According to r2SCAN, wurtzite GaN [P63mc] has a computed direct gap E$_{g}$,dir of 2.107 eV. As measured, it has a band gap of 3.44 eV (hexagonal, 298 K).
According to PET-OMAD-S+D3(BJ) (machine-learned potential), tetragonal InGa$_{2}$Sb$_{3}$ [I-4m2] (biaxial ε$_{∥}$ = +2.4%, (100) plane) has a volume per atom of 30.3 A^3/atom.
According to PBE+U, Mn2BiBr [P3m1] (on the lattice of Mn2BiCl) has a net magnetic moment μ of 0.00 μ_B/atom.
According to PBE+D3, hexagonal AlBNP [P-6m2] has a volume per atom of 14.9 A^3/atom.
At the PBE+D3(BJ) level, trigonal Y$_{2}$Bi$_{2}$NCl [P3m1] shows a formation enthalpy of -0.84 eV atom⁻¹.
According to PBEsol, NaBi [P4/mmm] has a lowest optical phonon frequency at Γ (imaginary shown as negative) of 109.3 1/cm.
At the PBEsol level, tetragonal Au$_{6}$InSn [P4/mmm] (remark: without LO-TO splitting) shows a maximum zone-center phonon frequency (no LO-TO splitting) of 153 1/cm.
According to LDA, trigonal ordered W$_{0.5}$Mo$_{0.5}$N [P3m1] (biaxial ε$_{∥}$ = -3%, (10-10) plane) has a volume per atom of 11.3 A^3/atom.